First-principles data

RPBE//r2SCAN+rVV10 run on β-Si₃N₄(0001) with surface group densities of 6.0 nm⁻² for OH and 6.0 nm⁻² for NH, etch step (*N)2SiF2 + HF(g) → (*N)SiF3 + *NH (HF breaking the Si-N back bond; once the site has reacted with 1 HF; the site also has a dative bond to *NH2), 1.50 nm² supercell (remark: r2SCAN+rVV10 missed its lab check on barriers; the saddle covers only part of the step; the surface is metastable, as it has a lower form) finished: activation barrier (from the adsorbed state) = 0.97 eV, transition-state energy (relative to the separated reactants) = 0.59 eV, reverse barrier = 0.62 eV
rev-vdW-DF2//r2SCAN+rVV10 run on α-cristobalite SiO₂(101) with a single-silanol density of 4.9 nm⁻², reaction O-AlMe2* + H2O2 → O-AlMe(OOH)* + CH4 (co-reactant's ligand exchange; following O-H* + AlMe3 → O-AlMe2* + CH4; the grafted Al is bonded to one O and one OH of the surface), 1.63 nm² surface cell (remark: r2SCAN+rVV10 missed its lab check on barriers) finished: activation barrier (from the adsorbed state) = 0.71 eV, transition-state energy (relative to the separated reactants) = -0.10 eV, reverse barrier (from the adsorbed products) = 1.04 eV
RPBE//r2SCAN+rVV10 run on clean Ge(111)-2×2 with adatoms, reaction Si4H10(g) → Si2H5* + Si2H5* (dissociative adsorption; Si2H5 goes to the Ge rest atom and Si2H5 to the Ge adatom) at an adatom and the nearest rest atom (bare Ge and bare Ge), 1.66 nm² cell (remark: r2SCAN+rVV10 missed its lab check on barriers) finished: activation barrier (from the adsorbed state) = 0.88 eV, transition-state energy (relative to the separated reactants) = 1.23 eV, reverse barrier = 1.57 eV, overall barrier (largest rise from any state to a later one) = 1.23 eV
HSE06-D3(BJ)//r2SCAN+rVV10 run on amorphous Ta2O5 with 4.7 OH per nm², etch step *Ta + *OH + HI(g) → *Ta-I + H2O(g) (HI turning OH into H2O), at a site with one Ta that starts bonded to O at 1.86, O at 1.90, O at 1.93, O at 1.97, O at 2.16 and O at 2.17 Å, 1.27 nm² cell (remark: not checked against measurements; a higher saddle may lie on the way; one patch of a glass that a learned potential made; the saddle covers only a later part of the step; the surface is metastable, as it has a lower form) finished: activation barrier (from the start of the path) = 0.43 eV, transition-state energy (relative to the separated reactants) = -0.53 eV
HSE06-D3(BJ)//r2SCAN+rVV10 with a ωB97M-V cluster correction run on Si(111):H, reaction Si(SiH3)4(g) + H* → Si(SiH3)3* + SiH4(g) (exchange with a surface group; the two bonds swap partners) at a surface Si atom, surface cell area 1.15 nm² (remark: not checked against measurements) finished: activation barrier (from the adsorbed state) = 2.56 eV, transition-state energy (relative to the separated reactants) = 2.06 eV, reverse barrier (from the adsorbed products) = 2.87 eV, overall barrier (largest rise from any state to a later one, desorption included) = 2.56 eV
RPBE//r2SCAN+rVV10 run on bare (001) surface of monoclinic HfO₂, etch step *HfF2 + HF(g) → *HfF2-F + H (on 1 O), where F is shared with Hf (HF splitting its H-F bond; once the site has reacted with 2 HF), surface unit cell of 1.06 nm² (remark: not checked against measurements; a barrierless path may exist; a higher saddle may lie on the way; a lower path may exist; the saddle covers only a later part of the step; the saddle may be that of another motion; the surface is metastable, as it has a lower form) finished: activation barrier (from the adsorbed state) = 0.14 eV, transition-state energy (relative to the separated reactants) = 0.08 eV
RPBE//r2SCAN+rVV10 run on Si0.5Ge0.5(100)-(2×1), with one H on each dimer atom, etch step (*Si)SiH3 → *SiH + SiH2(g) (SiH2 leaving; once the site has reacted with 2 H2), at the Si that starts bonded to H at 1.48, H at 1.48, H at 1.49 and Si at 2.35 Å, whose 1.48 Å bond breaks, whose 2.35 Å bond breaks, 1.22 nm² cell (remark: r2SCAN+rVV10 missed its lab check on barriers; one random arrangement of the alloy; the products lie above the transition state; the saddle covers only part of the step) finished: activation barrier = 1.56 eV, overall barrier (largest rise from any state to a later one, desorption included) = 1.97 eV